DFT results

Calculations on Cu2CdSiSSe3 (space group Cm) (+1.6% uniaxial strain along [100], other dimensions held) with r²SCAN yield a lowest optical phonon at the zone centre (negative if imaginary) of 50.49 cm⁻¹.